Calculated properties

| Crystal | Symmetry | Case | Method | Remark | Result | lab value |
|---|---|---|---|---|---|---|
| magnesium silicon nitride | R3m, #160 | - | PBE+D3 | - | volume 10.9 Å³ per atom | - |
| MoCr2Si6 | C222 | - | PBEsol | - | longest distance from Cr to its first shell of neighbours 2.592 Å | - |
| Li2PNO2 | Cmc21 | +2% biaxial strain in the (010) plane | r²SCAN | - | volume 9.8 Å³ per atom | - |
| CuZnS<sub>2</sub> | P-4m2, #115 | +2% (110) biaxial strain | PBE | - | strain normal to the (110) plane -2.829 % | - |
| LuNbSe<sub>4</sub> | - | 2D form, uniaxial strain of +0.75% in the sheet plane, transverse to the shortest primitive vector | PBE | - | density of states within about 0.2 eV of the Fermi level 0.155 states/eV per atom; energy relative to the unstrained cell 0.352 meV/atom; uniaxial stress, positive in tension 0.400 N/m | - |
| yttrium(III) oxide | P2<sub>1</sub>/m, #11 | +0.75% (010) biaxial strain | PBE | - | hole mass (harmonic mean over directions) 1.215 m_e | - |
| YLu3Ni4Sb4 | P-43m | at 9 GPa | r²SCAN | - | lattice constant a 6.100 Å; density 9.773 g/cm³; mean distance to the nearest neighbour 2.635 Å; shortest distance from Lu to its first shell of neighbours 2.635 Å; longest distance from Lu to its first shell of neighbours 2.635 Å; change in volume -7.117 % | - |
| MgZnO<sub>2</sub> | P3m1, #156 | - | PBE | - | calculated band gap 1.83 eV | Mg0.5Zn0.5O (alloy): band gap = 4.5 eV (film, metastable solid solution) |
| MoSiC<sub>2</sub> | R3m, #160 | - | PBE | - | volume 11.7 Å³ per atom | - |
| K4PtNi | R-3m | -1% uniaxial strain along [1-100] | PET-OMat-S (machine-learned potential) | - | energy relative to the unstrained cell 0.110 meV/atom; uniaxial stress, positive in tension -0.090 GPa | - |
| KScSn<sub>2</sub>O<sub>6</sub> | P4/mmm, #123 | - | LDA | doubtful: it includes the strain energy of another functional's geometry | formation energy -2.12 eV per atom | - |
| TaNb<sub>3</sub>S<sub>8</sub> | P-6m2, #187 | - | PBE+D3(BJ) | - | volume 18.8 Å³ per atom | - |
| RuNi<sub>3</sub>Si<sub>4</sub> | R3, #146 | - | SevenNet-0 (machine-learned potential) | - | volume 11.9 Å³ per atom | - |
| AgGa<sub>2</sub>S<sub>4</sub> | I4/mmm, #139 | - | PBE | - | volume 22.5 Å³ per atom | - |
| TiVGe<sub>4</sub> | F222, #22 | - | PBEsol | - | lattice constant a 4.904 Å; lattice constant b 8.417 Å; lattice constant c 8.655 Å; density 7.238 g/cm³; mean distance to the nearest neighbour 2.583 Å; shortest distance from V to its first shell of neighbours 2.585 Å | - |
| Mo<sub>4</sub>S<sub>3</sub>Se<sub>4</sub>Te | Cm, #8 | - | r²SCAN+D3(BJ) | - | calculated band gap 0.67 eV | - |